First-principles data

r2SCAN predicts that a (110) slab of tetragonal MoIr3Al2 (No. 123) (4.1 Å thick film) (remark: doubtful) has a density of states within about 0.2 eV of the Fermi level of 0.899 states/eV per atom.
r2SCAN predicts that a slab model of the (100) surface of CaIrP (around 8 Å in thickness, indices relative to the ordered structure's axes, outermost Ca exchanged for Ba) has a density of states within about 0.2 eV of the Fermi level of 0.412 states/eV per atom, a spin polarisation near the Fermi level of 5.33 % and a largest spin moment on one atom of 0.033 μB.
r2SCAN predicts that a (100) film of Au3SbBi2 (about 14 Å thick ({11-20} on the underlying hexagonal axes)) has a density of states within about 0.2 eV of the Fermi level of 0.410 states/eV per atom.
r2SCAN gives a slab model of the (101) surface of LaY2Sc2 (around 12 Å in thickness, indices relative to the ordered structure's axes, outermost Sc exchanged for Lu) a density of states within about 0.2 eV of the Fermi level of 1.447 states/eV per atom.